First-principles data

WNi₃ (P2₁/m, monoclinic), constrained to the TaNi₃ lattice
functional: DFT (r2SCAN)
density of states within about 0.4 eV of the Fermi energy: 0.688 states/eV per atom

Sr2BiI (P4/mmm)
functional: DFT (PBEsol)
C44: 10.09 GPa
Hill-averaged Poisson ratio: 0.267
longitudinal wave speed c_L in a polycrystal: 2.946 km s⁻¹
transverse elastic wave velocity in the polycrystal: 1.662 km s⁻¹
Debye temperature derived from elastic moduli: 163.9 K

ErLi₂Au₃ (P4/mmm, tetragonal)
functional: PBEsol+SOC
remark: not the ground state
net magnetic moment μ: 0.4 Bohr magnetons per atom

RbNaZnTe₂ (C2/c, monoclinic)
functional: DFT (PBEsol)
average electron effective mass: 0.19 m₀

TiAlSe₃ (Pnma, orthorhombic)
functional: hybrid DFT (HSE06)
net magnetic moment μ: 0.2 Bohr magnetons per atom

ZnTe (F-43m)
functional: PBEsol+D3(BJ)
average electron effective mass: 0.09 m₀
observed: electron mass = 0.122 m_e (cubic)

C₂₆H₁₂Br₄FeO₂S₁₂ (C2/c, monoclinic), +2% (001) biaxial strain, out-of-plane dimension fixed
functional: DFT (r2SCAN)
net magnetic moment μ: 0.1 Bohr magnetons per atom

L12 AgCu₃ (Pm3̄m, cubic)
functional: hybrid DFT (HSE06)
theoretical E_g: 0.0 eV

H₃PO₄ (Cm, monoclinic), P = 4 GPa
functional: r²SCAN+D4
directional harmonic mean hole mass ⟨1/m_h*⟩⁻¹: 2.463 m₀

Na₂PbI₄ (Imma, orthorhombic), Imma chemical order, 62% hetero-pairs
functional: DFT (r2SCAN)
directional harmonic mean hole mass ⟨1/m_h*⟩⁻¹: 0.450 m₀
energy relative to the Cmmm ordering: 53.31 meV/atom

Ba₂SrCl₆ (P6̄2m, hexagonal)
functional: vdW-DF3-opt2
mean atomic volume: 27 Å³/atom

In₃Se (Imm2, orthorhombic)
functional: DFT (r2SCAN)
formation enthalpy: -0.2 eV/atom

W3VS6Te2 (Imm2)
functional: rVV10
theoretical E_g: 0.0 eV

Cr₆GaGe (Pm3̄, cubic), -1.2% biaxial strain parallel to (001)
functional: DFT (r2SCAN)
density of states within about 0.2 eV of the Fermi energy: 0.725 states/eV per atom
energy difference ΔE with respect to the unstrained lattice: 5.527 meV/atom
average in-plane stress (σ_xx + σ_yy)/2 (tensile > 0): -6.455 GPa

ZnTiN₂ (I4̄2d, tetragonal)
functional: DFT (PBEsol)
theoretical minimum vertical band gap: 2.506 eV

Ti2FePd9 (P4/mmm)
functional: hybrid DFT (HSE06)
mean atomic volume: 15 Å³/atom

TaNbN (Cm), +1.5% biaxial strain in the (001) plane, other dimensions held
functional: DFT (r2SCAN)
theoretical E_g: 0.0 eV

Sc3HfCo4 (Pmmm)
functional: BEEF-vdW
net magnetic moment μ: 0.2 Bohr magnetons per atom

RbKZnTe (F-43m), on the lattice of RbKHgTe
functional: optB88-vdW
theoretical minimum vertical band gap: 1.770 eV

MnFeCoNi (R3m)
functional: DFT (PBEsol)
formation enthalpy: 0.0 eV/atom

GeAsSe (Pnna, orthorhombic)
functional: revTPSS
theoretical E_g: 1.6 eV

Ag₉Al₅Si (R3, rhombohedral)
functional: BLYP
density of states within about 0.4 eV of the Fermi energy: 0.228 states/eV per atom

HfTaAl (P6₃/mmc, hexagonal), constrained to the HfZrAl lattice
functional: hybrid DFT (HSE06)
Hill-averaged shear modulus G_H: 61.50 GPa
E_Hill: 153.3 GPa
C11: 197.9 GPa
C12: 89.45 GPa
C13: 28.10 GPa
C33: 221.3 GPa

CV₂ (P3̄m1, trigonal), uniaxial strain ∥ [0001]: +2.4%
functional: PET-MAD-S 1.6 (machine-learned potential)
energy difference ΔE with respect to the unstrained lattice: 8.215 meV/atom
stress along the uniaxial loading direction (positive for tension): 9.886 GPa